Calculated properties

AsO2, point defect P(O) (site 1 of 3) in a sheet, 1 in 16; HSEsol (remark: doubtful); electron affinity: 5.96 eV
InSiTe3, sheet; HSE; electron affinity: 4.17 eV
hexagonal Ca2AgAuAs2 (P-6m2), (11-20)-oriented surface, 6.6 Å film; MS0; electron affinity: 4.23 eV
monoclinic Be2HgZnS4 (Cm), (010)-oriented surface, 7.3 Å film; r²SCAN; electron affinity: 3.66 eV